PBEsol on HSE06 geometries predicts that interstitial H in monoclinic ZrO2 [P21/c] (charge 0, spin 1/2, about C1 symmetry, nucleus: Zr with 7 O at 2.05 to 2.30 Å, 5.71 Å from the atom with the most spin) (remark: not checked against measurements; this charge is never the stable one) has a quadrupole coupling eQVzz/h of ⁹¹Zr of -24.6 MHz.